DFT results

1. LiNi3O4 in Cmmm: HSE06 magnetic moment 0.12 μB/atom